{"formula": "interstitial H near the Al2O3/Al0.25Ga0.75N(0001) interface", "case": "1.2 Å into amorphous Al2O3 from interface 1, Ga face (0001) of Al0.25Ga0.75N against Al2O3, bonded to 1 O at charge +1 and to 1 Al at charge -1", "xc": "DFT-r2SCAN", "remark": "one site in one model; shallow levels aren't counted; its depth differs with its charge", "stable charge state at the VBM of Al0.25Ga0.75N [e]": 1, "most stable defect charge when the Fermi energy is at the bottom of the Al0.25Ga0.75N conduction band [e]": -1}
{"formula": "interstitial H near Si3N4 on polar Al0.25Ga0.75N faces", "case": "3.6 Å into the Al0.25Ga0.75N from interface 1, the metal face, (0001), of Al0.25Ga0.75N against Si3N4, bonded to 1 N at charge +1, bonded to 1 Al + 2 Ga at charge -1", "xc": "DFT-r2SCAN", "remark": "one site in one model; shallow levels aren't counted; its depth differs with its charge", "stable charge state at the VBM of Al0.25Ga0.75N [e]": 1, "most stable defect charge when the Fermi energy is at the bottom of the Al0.25Ga0.75N conduction band [e]": -1}